According to DFT-HSE06, Ni3AlAg2Cu9 [Cm, no. 8] (remark: doubtful: it includes the strain energy of another functional's geometry) has a NiAgCu3–NiAlCu3 mixing energy (R3m endmembers as reference) of -23.50 meV per atom.